Within QSGW, tetragonal Mg₄HgAl₂Te₈ in I4̄m2, tetragonal is found to have a lowest direct quasiparticle bandgap at the QSGW level of 2.50 eV.
AlGaN (Al content 18.75%)/AlGaN (Al content 81.25%), (0001) orientation, at the in-plane lattice constant of Al₀.₁₈₇₅Ga₀.₈₁₂₅N was studied in HSE06 with spin–orbit coupling (remark: this method failed a lab check: barrier for holes), where its valence band step from Al₀.₈₁₂₅Ga₀.₁₈₇₅N to Al₀.₁₈₇₅Ga₀.₈₁₂₅N equals 0.348 eV.
a Cu(111)/LiTaO₃(101̄0) stack was studied in r²SCAN+rVV10, where its film–substrate separation equals 1.93 angstrom.
Fm-3m BaTe(100) on F-43m CdTe(110) was studied in r²SCAN+rVV10, where its ideal work of separation (W_sep) equals 0.291 J/m², its closest atomic contact across the interface equals 2.95 angstrom and its interfacial dipole shift equals -1.09 eV.
SrSn(010)/KF(100) was studied in r²SCAN+rVV10 with HSE06 band edges (remark: this method failed a lab check: a barrier's change between two metals on one substrate), where its Ec − EF at the interface equals 0.819 eV and its EF − Ev at the interface equals 7.58 eV.
TlBiS₂(0001) with a PbS(111) overlayer, lattice match 2 was studied in r²SCAN+rVV10 with HSE06 band edges, where its valence band step from TlBiS₂ to PbS equals 0.278 eV and its conduction band step from TlBiS₂ to PbS equals 0.325 eV.
Within HSE06 with spin–orbit coupling, In₀.₃₇₅Ga₀.₆₂₅As₀.₆₂₅P₀.₃₇₅/InAlP (In content 56.25%), (001) orientation, at the in-plane lattice constant of GaAs is found to have a conduction band step from In₀.₃₇₅Ga₀.₆₂₅As₀.₆₂₅P₀.₃₇₅ to In₀.₅₆₂₅Al₀.₄₃₇₅P of 0.334 eV, a valence band step from In₀.₅₆₂₅Al₀.₄₃₇₅P to In₀.₃₇₅Ga₀.₆₂₅As₀.₆₂₅P₀.₃₇₅ of 0.617 eV, a calculated band gap of In₀.₃₇₅Ga₀.₆₂₅As₀.₆₂₅P₀.₃₇₅ of 1.25 eV and a calculated band gap of In₀.₅₆₂₅Al₀.₄₃₇₅P of 2.20 eV.
Within r²SCAN+rVV10 with HSE06 band edges, hexagonal MoS₂(0001) with an AlN(0001)B overlayer, lattice match 2 is found to have a valence band step from MoS₂ to AlN of -0.926 eV and a conduction band step from MoS₂ to AlN of 3.27 eV.
Within HSE06 with spin–orbit coupling, In0.4375Ga0.5625As/AlAs on In0.375Al0.625As(001) is found to have a conduction band step from In₀.₄₃₇₅Ga₀.₅₆₂₅As to AlAs of 0.547 eV, a valence band step from AlAs to In₀.₄₃₇₅Ga₀.₅₆₂₅As of 0.472 eV, a calculated band gap of In₀.₄₃₇₅Ga₀.₅₆₂₅As of 0.719 eV and a calculated band gap of AlAs of 1.74 eV.
Within r²SCAN+rVV10, a film of ScN(100) on Zr₃GeO₈(001) is found to have an ideal work of separation (W_sep) of 1.54 J/m², a closest atomic contact across the interface of 2.04 angstrom and an interfacial dipole shift of -1.63 eV.
Im-3m K(111) on Fm-3m CdF2(111) was studied in r²SCAN+rVV10, where its closest atomic contact across the interface equals 2.56 angstrom and its interfacial dipole shift equals -2.02 eV.
monoclinic La₃CuO₆ in P2/m, monoclinic was studied in r²SCAN+U, where its ρ equals 6.43 g/cm³ and its formation energy ΔEcp relative to the most competing phases equals 8 meV per atom.
Within r²SCAN+rVV10, a film of WN(101̄0) on SnF₄(001) (remark: this method failed a lab check: work of separation) is found to have an ideal work of separation (W_sep) of 0.389 J/m².
Within r²SCAN+rVV10, P63/mmc Ti2GaC(0001) on Pnma MoO3(100) (remark: this method failed a lab check: work of separation) is found to have an ideal work of separation (W_sep) of 4.97 J/m².
HgCdTe₂(100) [zincblende (110)] with a KF(100) overlayer was studied in r²SCAN+rVV10 with HSE06 band edges, where its valence band step from HgCdTe₂ to KF equals -3.99 eV and its conduction band step from HgCdTe₂ to KF equals 3.98 eV.
Within r²SCAN+rVV10, ZrS2 on WSi2N4 (remark: unreliable, as it has next to no gap) is found to have an Eb of 16.8 meV/Å^2, an interfacial distance of 3.29 angstrom and a dipole-induced potential step at the interface of 0.121 eV.
a film of Ag₂BaGeS₄(001) on 4H SiC(101̄0) was studied in r²SCAN+rVV10, where its ideal work of separation (W_sep) equals 1.37 J/m², its closest atomic contact across the interface equals 1.89 angstrom and its interfacial dipole shift equals 0.517 eV.
Within r²SCAN+rVV10, TiSe₂/1L antimonene is found to have a work per unit area to rigidly separate the interface of 0.254 J/m², a vertical separation dz at the interface of 3.43 angstrom, a work function Φ of the contact of 5.53 eV and a vacuum level shift on adding the 2D layer of -0.485 eV.
In the lab, Pt on ZnO shows a Schottky barrier for electrons of 0.75 eV (nonpolar face, vacuum-cleaved, internal photoemission). Within r²SCAN+rVV10 with HSE06 band edges, a Pt(111)/ZnO(101̄0) stack is found to have an Ec − EF at the interface of 0.766 eV.
Fm-3m TaC(100) on P63/mmc Ti3AlC2(0001) was studied in r²SCAN+rVV10, where its ideal work of separation (W_sep) equals 3.79 J/m², its closest atomic contact across the interface equals 2.24 angstrom and its Φ(TaC) − Φ(Ti₃AlC₂) equals -1.16 eV.
Within r²SCAN+rVV10, a film of ZrS(001) on GeSe(100) (remark: this method failed a lab check: work of separation) is found to have an ideal work of separation (W_sep) of 0.441 J/m².
Within r²SCAN+rVV10 with HSE06 band edges, TiSi₂(001) (Cmcm)/PdS(110) (remark: this method failed a lab check: a barrier's change between two metals on one substrate) is found to have an Ec − EF at the interface of -0.103 eV and an EF − Ev at the interface of 0.985 eV.
BaSnO₃(100) with a NaBr(100) overlayer, lattice match 2 was studied in r²SCAN+rVV10 with HSE06 band edges, where its valence band step from BaSnO₃ to NaBr equals 0.0204 eV and its conduction band step from BaSnO₃ to NaBr equals 2.77 eV.
Be/BeTe(001) was studied in r²SCAN with HSE06 band edges (remark: this method failed a lab check: a barrier's change between two contacts on one III–V crystal; this method failed a lab check: a barrier's change between two nitrides or other such compounds on Si or Ge), where its Ec − EF at the interface equals 1.49 eV and its EF − Ev at the interface equals 0.922 eV.
Within r²SCAN+rVV10, F-43m CdTe(100) on P41212 TeO2(101) is found to have an ideal work of separation (W_sep) of 0.412 J/m², a closest atomic contact across the interface of 2.21 angstrom and an interfacial dipole shift of 0.344 eV.
1L-HfS₃/1L-MoTeSe was studied in r²SCAN+rVV10 with HSE06 band edges (remark: this method failed a lab check: barrier for holes), where its valence band step from HfS₃ to MoTeSe equals 0.771 eV.
a film of Al(111) on MgO₂H₂(0001) was studied in r²SCAN+rVV10 (remark: this method failed a lab check: work of separation), where its ideal work of separation (W_sep) equals 0.300 J/m².
Within r²SCAN+rVV10 with HSE06 band edges, GdTaO₄(001) with a ScAl₃N₄(010) [wurtzite (11-20)] overlayer (remark: 4f levels left out) is found to have a valence band step from GdTaO₄ to ScAl₃N₄ of 0.820 eV and a conduction band step from GdTaO₄ to ScAl₃N₄ of 0.257 eV.
BeO(101̄0) with a CuFeO₂(112̄0) overlayer was studied in r²SCAN+rVV10 with HSE06 band edges, where its valence band step from BeO to CuFeO₂ equals 2.88 eV and its conduction band step from BeO to CuFeO₂ equals -5.00 eV.
Ir(001) on Al2O3(11−20) (corundum structure) was studied in r²SCAN+rVV10, where its film–substrate separation equals 1.93 angstrom.
a film of MgS(100) on BiGaO₃(010), lattice match 3 was studied in r²SCAN+rVV10, where its ideal work of separation (W_sep) equals 0.247 J/m², its closest atomic contact across the interface equals 3.38 angstrom and its interfacial dipole shift equals 0.0538 eV.
Within r²SCAN+rVV10 with HSE06 band edges, tetragonal HfO₂(001) with a hexagonal BN(0001) overlayer is found to have a valence band step from HfO₂ to BN of 2.50 eV and a conduction band step from HfO₂ to BN of 1.71 eV.